Simulation summary

- Nb$_3$W$_5$ (P4/mmm), non-spin-polarized: r2SCAN meta-GGA E$_{form}$ -0.1 eV/atom
- SrRh$_2$Ge$_4$ (P6$_3$/mmc): r2SCAN meta-GGA E$_{form}$ -0.5 eV/atom
- NaFe$_4$Sb$_{12}$ (P1): r2SCAN meta-GGA E$_{form}$ 0.1 eV/atom
- FeOsO4 (Cmmm): r2SCAN meta-GGA E$_{form}$ -1.4 eV/atom
- Mg$_2$ZrAu (C2/m): r2SCAN meta-GGA E$_{form}$ -0.3 eV/atom
- beta-NaAlO$_2$: r2SCAN+rVV10 E$_{form}$ -2.8 eV/atom [observed: formation enthalpy -1133 kJ/mol, or -2.936 eV/atom (298 K)]
- SrMo$_2$O$_7$ (P2$_1$/c): r2SCAN meta-GGA E$_{form}$ -2.5 eV/atom
- AgSi$_3$As$_5$ (P2$_1$/c): r2SCAN+rVV10 E$_{form}$ 0.0 eV/atom
- Fe$_8$Ni (P6$_3$/mmc): r2SCAN meta-GGA E$_{form}$ 0.1 eV/atom
- Sr$_3$CoNbN$_4$ (P2$_1$/c): r2SCAN meta-GGA E$_{form}$ -0.9 eV/atom
- Cu$_2$TiO$_5$ (P1): r2SCAN meta-GGA E$_{form}$ -1.6 eV/atom
- CsRbPa2Te6 (Fm-3m): r2SCAN meta-GGA E$_{form}$ -1.1 eV/atom
- Pd$_5$Te$_3$ (P-43m): r2SCAN+rVV10 E$_{form}$ -0.1 eV/atom
- Ba$_2$NiAlN$_3$ (C2/m): r2SCAN meta-GGA E$_{form}$ -0.6 eV/atom
- Fe$_2$NbIn (P3m1): r2SCAN+rVV10 E$_{form}$ 0.2 eV/atom
- YCo2ScO6 (P31m): r2SCAN meta-GGA E$_{form}$ -2.5 eV/atom